First-principles data

- Al(111)/w-Al0.67Sc0.33N(0001)/Al(111) capacitor in short circuit, 8 cation planes thick, ordered alloy with zigzag chains of the rarer cation, fcc Al strained to fit the film, abrupt single-domain model, with 1/3 N removed for each outermost cation at its top interface, at the top electrode: PBEsol on r²SCAN+rVV10 geometries (remark: the same calculation in r2SCAN+rVV10 missed its lab check; an electrode reconstructed; includes any change in the interface's bonding) switching-induced shift of the electron injection barrier (P away from minus toward the electrode) 0.24 eV
- ferroelectric o-phase (Pca21) Hf0.5Zr0.5O2 (111) layer between two grounded Ru (0001) contacts, 6 cation planes thick, ordered alloy, hcp Ru strained to fit the film, abrupt single-domain model, polarization counted from cubic fluorite, with 1/4 O added for each outermost cation at its top interface, at the top electrode: PBEsol with a finer k-mesh on r²SCAN+rVV10 geometries (remark: the same calculation in r2SCAN+rVV10 missed its lab check; includes any change in the interface's bonding) switching-induced shift of the electron injection barrier (P away from minus toward the electrode) -0.06 eV
- a shorted capacitor of wurtzite Al0.75Sc0.25N (0001) between Zr(0001) electrodes, 8 cation planes thick, ordered alloy with zigzag chains of the rarer cation, hcp Zr strained to fit the film, single domain: TASK on r²SCAN+rVV10 geometries (remark: the same calculation in r2SCAN+rVV10 missed its lab check; an interface reacted; includes any change in the interface's bonding) switching-induced shift of the electron injection barrier (P away from minus toward the electrode) -1.06 eV
- a shorted capacitor of polar (Pca21) Hf0.5Zr0.5O2 (001) between Ti-ended TiN(111) electrodes, 8 cation planes thick, ordered alloy, rock-salt TiN strained to fit the film, abrupt single-domain model, polarization counted from cubic fluorite: PBEsol with a finer k-mesh on r²SCAN+rVV10 geometries (remark: the same calculation in r2SCAN+rVV10 missed its lab check; includes any change in the interface's bonding) switching-induced shift of the electron injection barrier (P away from minus toward the electrode) 0.25 eV
- Al(110)/w-AlN(0001)/Al(110) capacitor in short circuit, monodomain ferroelectric 8 cation layers thick, fcc Al constrained to its in-plane lattice, abrupt interfaces: LDA on r²SCAN+rVV10 geometries (remark: the same calculation in r2SCAN+rVV10 missed its lab check; includes any change in the interface's bonding) switching-induced shift of the electron injection barrier (P away from minus toward the electrode) -0.04 eV
- Ta(110)/w-GaN(0001)/Ta(110) capacitor in short circuit, 8 cation planes thick, bcc Ta strained to fit the film, single domain: LDA on r²SCAN+rVV10 geometries (remark: the same calculation in r2SCAN+rVV10 missed its lab check; an interface reacted; carriers spilled into the film in r2SCAN+rVV10, so barriers and fields reflect a pinned band edge, not the interface; includes any change in the interface's bonding) switching-induced shift of the electron injection barrier (P away from minus toward the electrode) -1.29 eV
- a shorted capacitor of tetragonal (P4mm) PbTiO3 (001) between SrO-ended SrRuO3(001) electrodes, 17 cation planes thick, ending in TiO2, at -1% biaxial strain, cubic perovskite SrRuO3 strained to fit the film, abrupt single-domain model: PBEsol with a finer k-mesh on r²SCAN+rVV10 geometries (remark: the same calculation in r2SCAN+rVV10 missed its lab check; sensitive to spin; carriers spilled into the film in r2SCAN+rVV10, so barriers and fields reflect a pinned band edge, not the interface; includes any change in the interface's bonding) switching-induced shift of the electron injection barrier (P away from minus toward the electrode) 1.39 eV
- ferroelectric o-phase (Pca21) Hf0.5Zr0.5O2 (001) layer between two grounded Mo (110) contacts, 8 cation planes thick, ordered alloy, bcc Mo strained to fit the film, abrupt single-domain model, polarization counted from cubic fluorite, with W in place of all the outermost cations and 1 O added for each outermost cation at its top interface, at the top electrode: RPBE on r²SCAN+rVV10 geometries (remark: the same calculation in r2SCAN+rVV10 missed its lab check; includes any change in the interface's bonding) switching-induced shift of the electron injection barrier (P away from minus toward the electrode) 0.77 eV
- a shorted capacitor of tetragonal (P4mm) KNbO3 (001) between Ni-ended NiAl(001) electrodes, 17 cation planes thick, ending in NbO2, CsCl-type NiAl strained to fit the film, abrupt single-domain model: PBEsol with a finer k-mesh on r²SCAN+rVV10 geometries (remark: the same calculation in r2SCAN+rVV10 missed its lab check; sensitive to the k-mesh; carriers spilled into the film in r2SCAN+rVV10, so barriers and fields reflect a pinned band edge, not the interface; includes any change in the interface's bonding) switching-induced shift of the electron injection barrier (P away from minus toward the electrode) 0.33 eV
- short-circuited V(001)/PbTiO3(001)/V(001) capacitor with a tetragonal P4mm film, 16 cation planes thick, ending in TiO2 below and PbO above, bcc V strained to fit the film, abrupt single-domain model, at the top electrode: PBEsol on r²SCAN+rVV10 geometries (remark: the same calculation in r2SCAN+rVV10 missed its lab check; the electrode is strained by up to 7.9%; carriers spilled into the film in r2SCAN+rVV10, so barriers and fields reflect a pinned band edge, not the interface; sensitive to the k-mesh; includes any change in the interface's bonding) switching-induced shift of the electron injection barrier (P away from minus toward the electrode) -0.02 eV
- ferroelectric o-phase (Pca21) Hf0.5Zr0.5O2 (001) layer between two grounded W (110) contacts, 8 cation planes thick, ordered alloy, bcc W strained to fit the film, abrupt single-domain model, polarization counted from cubic fluorite, with 1 O removed for each outermost cation at its top interface, at the bottom electrode: RPBE on r²SCAN+rVV10 geometries (remark: the same calculation in r2SCAN+rVV10 missed its lab check; includes any change in the interface's bonding) switching-induced shift of the electron injection barrier (P away from minus toward the electrode) -0.50 eV
- V(001)/w-Al0.67Sc0.33N(0001)/V(001) capacitor in short circuit, 8 cation planes thick, ordered alloy with zigzag chains of the rarer cation, bcc V strained to fit the film, single domain: PBEsol with a finer k-mesh on r²SCAN+rVV10 geometries (remark: the same calculation in r2SCAN+rVV10 missed its lab check; the electrode is strained by up to 5.4%; an interface reacted; a band edge is near the Fermi level in r2SCAN+rVV10, so carriers may spill into the film; includes any change in the interface's bonding) switching-induced shift of the electron injection barrier (P away from minus toward the electrode) 0.72 eV
- ferroelectric o-phase (Pca21) Hf0.5Zr0.5O2 (001) layer between two grounded Rh (111) contacts, 8-cation-plane slab with ordered cations, fcc Rh epitaxially strained to the slab, atomically abrupt contacts, no domain walls, zero of polarization at cubic fluorite: RPBE on r²SCAN+rVV10 geometries (remark: the same calculation in r2SCAN+rVV10 missed its lab check; the electrode is strained by up to 5.4%; includes any change in the interface's bonding) switching-induced shift of the electron injection barrier (P away from minus toward the electrode) -0.24 eV
- a shorted capacitor of polar (Pca21) Hf0.5Zr0.5O2 (001) between Si-ended CoSi2(001) electrodes, 8 cation planes thick, ordered alloy, fluorite-type CoSi2 strained to fit the film, abrupt single-domain model, polarization counted from cubic fluorite: PBEsol on r²SCAN+rVV10 geometries (remark: the same calculation in r2SCAN+rVV10 missed its lab check; the electrode is strained by up to 5.1%; includes any change in the interface's bonding) switching-induced shift of the electron injection barrier (P away from minus toward the electrode) 0.08 eV
- Pt(111)/w-Al0.67Sc0.33N(0001)/Pt(111) capacitor in short circuit, 8 cation planes thick, ordered alloy with zigzag chains of the rarer cation, fcc Pt strained to fit the film, abrupt single-domain model, with 1/3 H added for each outermost cation at its top interface, at the bottom electrode: LDA on r²SCAN+rVV10 geometries (remark: the same calculation in r2SCAN+rVV10 missed its lab check; includes any change in the interface's bonding) switching-induced shift of the electron injection barrier (P away from minus toward the electrode) -0.27 eV
- short-circuited IrAl/BaTiO3/IrAl (001) heterostructure with Ir-terminated IrAl and with BaTiO3 in the tetragonal P4mm phase, monodomain ferroelectric of 17 cation planes with TiO2 terminations, CsCl-type IrAl epitaxially strained to it, atomically sharp interfaces: TASK on r²SCAN+rVV10 geometries (remark: the same calculation in r2SCAN+rVV10 missed its lab check; the electrode is strained by up to 6.2%; carriers spilled into the film in r2SCAN+rVV10, so barriers and fields reflect a pinned band edge, not the interface; includes any change in the interface's bonding) switching-induced shift of the electron injection barrier (P away from minus toward the electrode) 0.62 eV
- a shorted capacitor of wurtzite AlN (0001) between Mo(110) electrodes, 8 cation planes thick, bcc Mo strained to fit the film, abrupt single-domain model: PBEsol on r²SCAN+rVV10 geometries (remark: the same calculation in r2SCAN+rVV10 missed its lab check; includes any change in the interface's bonding) switching-induced shift of the electron injection barrier (P away from minus toward the electrode) -0.59 eV
- hexagonal wurtzite Zn0.67Mg0.33O(0001) slab between the Ti-terminated (111) surfaces of two TiN electrodes shorted together, 8 cation layers thick, ordered alloy with zigzag minority-cation chains, rock-salt TiN strained to match the film, single domain: spin-polarized r²SCAN+rVV10 on geometries relaxed without spin (remark: the same calculation in r2SCAN+rVV10 missed its lab check; the electrode is strained by up to 6.1%; an interface reacted; carriers spilled into the film in r2SCAN+rVV10, so barriers and fields reflect a pinned band edge, not the interface; includes any change in the interface's bonding) switching-induced shift of the electron injection barrier (P away from minus toward the electrode) -1.61 eV
- a shorted capacitor of wurtzite Al0.67Sc0.33N (0001) between Ti-ended TiN(111) electrodes, 8 cation planes thick, ordered alloy with zigzag chains of the rarer cation, rock-salt TiN strained to fit the film, abrupt single-domain model, with 1 N added for each outermost cation at its top interface, at the bottom electrode: PBEsol on r²SCAN+rVV10 geometries (remark: the same calculation in r2SCAN+rVV10 missed its lab check; the electrode is strained by up to 5.6%; an electrode reconstructed; includes any change in the interface's bonding) switching-induced shift of the electron injection barrier (P away from minus toward the electrode) -0.86 eV
- short-circuited Pt(001)/BaTiO3(001)/Pt(001) capacitor with a tetragonal P4mm film, 25 cation planes thick, ending in TiO2, fcc Pt strained to fit the film, abrupt single-domain model: TASK on r²SCAN+rVV10 geometries (remark: the same calculation in r2SCAN+rVV10 missed its lab check; carriers spilled into the film in r2SCAN+rVV10, so barriers and fields reflect a pinned band edge, not the interface; includes any change in the interface's bonding) switching-induced shift of the electron injection barrier (P away from minus toward the electrode) 0.74 eV
- short-circuited Al(001)/PbTiO3(001)/Al(001) capacitor with a tetragonal P4mm film, 17 cation planes thick, ending in TiO2, fcc Al strained to fit the film, abrupt single-domain model: LDA on r²SCAN+rVV10 geometries (remark: the same calculation in r2SCAN+rVV10 missed its lab check; sensitive to the k-mesh; carriers spilled into the film in r2SCAN+rVV10, so barriers and fields reflect a pinned band edge, not the interface; includes any change in the interface's bonding) switching-induced shift of the electron injection barrier (P away from minus toward the electrode) 0.18 eV
- short-circuited LaNiO3/BaTiO3/LaNiO3 (001) capacitor with a tetragonal P4mm film and LaO-terminated electrodes, 17 cation layers, TiO2-terminated, cubic perovskite LaNiO3 strained to match the film, abrupt interfaces, single domain: RPBE on r²SCAN+rVV10 geometries (remark: the same calculation in r2SCAN+rVV10 missed its lab check; carriers spilled into the film in r2SCAN+rVV10, so barriers and fields reflect a pinned band edge, not the interface; includes any change in the interface's bonding) switching-induced shift of the electron injection barrier (P away from minus toward the electrode) 0.82 eV
- a shorted capacitor of polar (Pca21) HfO2 (001) between Ta-ended TaN(111) electrodes, 8 cation planes thick, rock-salt TaN strained to fit the film, abrupt single-domain model, polarization counted from cubic fluorite: RPBE on r²SCAN+rVV10 geometries (remark: the same calculation in r2SCAN+rVV10 missed its lab check; an electrode reconstructed; includes any change in the interface's bonding) switching-induced shift of the electron injection barrier (P away from minus toward the electrode) -0.63 eV
- t-PbTiO3(001) (space group P4mm) between VN(001) electrodes in short circuit, 17 cation planes thick, ending in TiO2, rock-salt VN strained to fit the film, abrupt single-domain model: r²SCAN+rVV10 (remark: this method missed its lab check; the electrode is strained by up to 5.3%; sensitive to the k-mesh; carriers spilled into the film in r2SCAN+rVV10, so barriers and fields reflect a pinned band edge, not the interface; includes any change in the interface's bonding) switching-induced shift of the electron injection barrier (P away from minus toward the electrode) 0.59 eV, Δφ_Bn on switching P from pointing toward the electrode to pointing away from it, scaled to the thick-film limit 0.69 eV, λ_eff 0.033 Å
- ferroelectric orthorhombic (Pca2_1) Hf0.5Zr0.5O2(111) sandwiched between short-circuited N-terminated VN(111) electrodes, cation-ordered monodomain film of 6 cation layers, rocksalt VN electrodes strained to the film lattice, sharp interfaces, P relative to cubic fluorite: r²SCAN+rVV10 (remark: this method missed its lab check; the electrode is strained by up to 6.9%; an electrode reconstructed; includes any change in the interface's bonding) switching-induced shift of the electron injection barrier (P away from minus toward the electrode) 0.15 eV, Δφ_Bn on switching P from pointing toward the electrode to pointing away from it, scaled to the thick-film limit 0.17 eV, λ_eff 0.023 Å
- a shorted capacitor of wurtzite AlN (0001) between Ag(111) electrodes, 8 cation planes thick, fcc Ag strained to fit the film, abrupt single-domain model: PBEsol on r²SCAN+rVV10 geometries (remark: the same calculation in r2SCAN+rVV10 missed its lab check; the electrode is strained by up to 5.3%; an electrode reconstructed; includes any change in the interface's bonding) switching-induced shift of the electron injection barrier (P away from minus toward the electrode) 1.17 eV
- Cu(111)/w-GaN(0001)/Cu(111) capacitor in short circuit, monodomain ferroelectric 8 cation layers thick, fcc Cu constrained to its in-plane lattice, abrupt interfaces: r²SCAN+rVV10 (remark: this method missed its lab check; includes any change in the interface's bonding) switching-induced shift of the electron injection barrier (P away from minus toward the electrode) -0.10 eV, Δφ_Bn on switching P from pointing toward the electrode to pointing away from it, scaled to the thick-film limit -0.10 eV, λ_eff -0.003 Å
- hexagonal wurtzite ZnO(0001) slab between the Si-terminated (111) surfaces of two CoSi2 electrodes shorted together, abrupt single-domain model, 8 cation planes across the film, CoSi2 (Fm-3m fluorite) lattice-matched to the film by strain: LDA on r²SCAN+rVV10 geometries (remark: the same calculation in r2SCAN+rVV10 missed its lab check; an electrode reconstructed; carriers spilled into the film in r2SCAN+rVV10, so barriers and fields reflect a pinned band edge, not the interface; includes any change in the interface's bonding) switching-induced shift of the electron injection barrier (P away from minus toward the electrode) -0.82 eV
- ferroelectric o-phase (Pca21) Hf0.5Zr0.5O2 (001) layer between two grounded V (110) contacts, 8 cation layers thick, ordered alloy, bcc V strained to match the film, abrupt interfaces, single domain, polarization referenced to cubic fluorite: spin-polarized r²SCAN+rVV10 on geometries relaxed without spin (remark: the same calculation in r2SCAN+rVV10 missed its lab check; includes any change in the interface's bonding) switching-induced shift of the electron injection barrier (P away from minus toward the electrode) 0.51 eV
- a shorted capacitor of polar (Pca21) Hf0.5Zr0.5O2 (111) between Ir(111) electrodes, 8 cation planes thick, ordered alloy, fcc Ir strained to fit the film, abrupt single-domain model, polarization counted from cubic fluorite: PBEsol on r²SCAN+rVV10 geometries (remark: the same calculation in r2SCAN+rVV10 missed its lab check; includes any change in the interface's bonding) switching-induced shift of the electron injection barrier (P away from minus toward the electrode) -0.12 eV
- short-circuited SrNbO3/PbZr0.5Ti0.5O3/SrNbO3 (001) capacitor with a tetragonal P4mm film and NbO2-terminated electrodes, 17 cation planes thick, ending in PbO, ordered alloy, cubic perovskite SrNbO3 strained to fit the film, abrupt single-domain model: LDA on r²SCAN+rVV10 geometries (remark: the same calculation in r2SCAN+rVV10 missed its lab check; sensitive to spin; carriers spilled into the film in r2SCAN+rVV10, so barriers and fields reflect a pinned band edge, not the interface; includes any change in the interface's bonding) switching-induced shift of the electron injection barrier (P away from minus toward the electrode) 0.47 eV
- short-circuited Rh(001)/PbTiO3(001)/Rh(001) capacitor with a tetragonal P4mm film, 17 cation planes thick, ending in TiO2, fcc Rh strained to fit the film, abrupt single-domain model: RPBE on r²SCAN+rVV10 geometries (remark: the same calculation in r2SCAN+rVV10 missed its lab check; carriers spilled into the film in r2SCAN+rVV10, so barriers and fields reflect a pinned band edge, not the interface; includes any change in the interface's bonding) switching-induced shift of the electron injection barrier (P away from minus toward the electrode) 0.88 eV